DFT results

## aqueous [Co(C2H4NO2)(OH)(H2O)3]⁺, octahedral, singlet, ligand bound by 1 amine N and 1 carboxyl O; ligand, in any protonation state: glycinate
ωB97M-V/SMD//B3LYP-D4 with no outer waters results
net atomic charge of cobalt from intrinsic atomic orbitals: 1.42 e
total IAO charge on the glycinate ligand: -0.36 e
mean IAO charge of the aqua ligands: 0.17 e
IAO partial charge of the OH ligand: -0.56 e
max q_IAO(H): 0.445 e